crystal & space group & system & functional & remark & result \\
\hline
3C-SiC & F-43m & - & rVV10 & - & highest zone-centre vibration of the computed cell 796.0 cm⁻¹; energy of mixing from C and Si in the Fd-3m structure -257.3 meV/atom \\
MoAlGe & P3212 & - & PET-OMat-S (machine-learned potential) & - & formation energy -0.26 eV/atom \\
(11-20) SiC3 surface & R3m & film thickness 7.1 Å & PBEsol & - & work function 5.06 eV \\
CuAu-ordered InGaSb2 & P-4m2 & neutral gallium antisite on the indium site (Ga_In), 32-atom host supercell, chemical potentials taken from the elemental phases & PBE & - & formation energy -0.09 eV \\
SnCuO2 & - & Ga substituting for Cu in a sheet, 25% Ga & r2SCAN & doubtful: the average over energy may be far from the value at the Fermi level itself, and can even change the other way & density of states within about 0.4 eV of the Fermi level 0.158 states/eV per atom \\
In2NAs & P3m1 & - & PBEsol & - & volume 21.3 Å³/atom \\
ZrTa4C5 & R-3m & neutral missing carbon atom (V_C) (site 3 of 3), 40-atom host supercell, chemical potentials taken from the elemental phases & PBEsol & - & formation energy 0.53 eV \\
LiSbSe2 & - & S substituting for Se (6-fold site) in a sheet, 1 in 16 & PET-MAD-S 1.6 (machine-learned potential) & - & substitution energy -0.17 eV \\
YSc2InN4 & I-4m2 & - & PET-OMAD-S (machine-learned potential) & - & shear modulus (Hill average) 117.8 GPa; Young's modulus (Hill average) 290.1 GPa; elastic constant C11 325.7 GPa; elastic constant C12 101.0 GPa; elastic constant C13 109.1 GPa; elastic constant C33 330.4 GPa \\
AlIn2Ga2P3As2 & Cm & - & LDA & doubtful: it includes the strain energy of another functional's geometry & energy of mixing from In3Ga2P3As2 and Al3Ga2P3As2 in the Cm structure 3.308 meV/atom \\
(110) Hf2VRh surface & P4/mmm & film thickness 4.5 Å & PBE & doubtful: it includes the strain energy of another functional's geometry & surface energy 1.81 J/m2 \\
LiMoC2 & R-3m & bismuth dopant on a molybdenum site (Bi_Mo), 1 in every 7 substituted & r2SCAN & doubtful: the cells may differ in a second way, such as a distortion that only some of them made, so their differences needn't come from the stated change & density of states within about 0.4 eV of the Fermi level 0.479 states/eV per atom \\